Compound & Symmetry & System & Theory & Remark & Result \\
\hline
VCr2AlO6 & #146 & - & r²SCAN & not the ground state & net spin moment 0.8 μ_B/atom \\
CuFe & #166 & (11-20) slab, 6.2 Å film & PBEsol & - & electron work function 4.4 eV \\
FeB-type hafnium monosilicide & - & (1 0 0) slab, 6.8 Å film & r²SCAN & - & average distance from each atom to its closest neighbor 2.528 Å; extent of the slab's atomic coordinates along the surface normal 5.194 Å; separation of the closest pair of atoms 2.417 Å \\
PdIr & R-3m & (10-11) surface, 9.4 Å film & PBEsol & - & average distance from each atom to its closest neighbor 2.645 Å; extent of the slab's atomic coordinates along the surface normal 8.756 Å; separation of the closest pair of atoms 2.592 Å \\